* orthorhombic nickel monoboride (NiB) (No. 63): r2SCAN meta-GGA mean Bader basin volume (Ni) 8.9 Å³, mean Bader basin volume (B) 6.9 Å³
* rhombohedral CaLa₄Y₂ (No. 166): r2SCAN meta-GGA mean Bader basin volume (Ca) 27.4 Å³, mean Bader basin volume (La) 41.6 Å³, mean Bader basin volume (Y) 33.3 Å³